First-principles data

C₂H₂_ad on N-term. ε-TaN(101̄1) by RPBE//rev-vdW-DF2 (remark: the same calculation in rev-vdW-DF2 missed its lab check on binding energies) → ΔG of adsorption at 200 °C and a pressure of 10 Pa, harmonic adsorbate model -1.66 eV, ΔG of adsorption at 300 °C and a pressure of 10 Pa, harmonic adsorbate model -1.40 eV, ΔG of adsorption at 400 °C and a pressure of 10 Pa, harmonic adsorbate model -1.14 eV